DFT results

DFT (PBEsol) gives Au grain-boundary diffusion in fcc Cu along the Σ5 (310)[001] symmetric tilt boundary (remark: the same calculation in r2SCAN missed its lab check) an E<sub>m</sub> of the Au–vacancy complex on Cu sites, ∥ [001] of 1.01 eV, an E<sub>m</sub> of the Au–vacancy complex on Cu sites, ∥ [1-30] of 1.22 eV, an E<sub>m</sub>(Au_i) along [001], interstitial or interstitialcy of 1.20 eV and an E<sub>m</sub>(Au_i) along [1-30], interstitial or interstitialcy of 1.35 eV.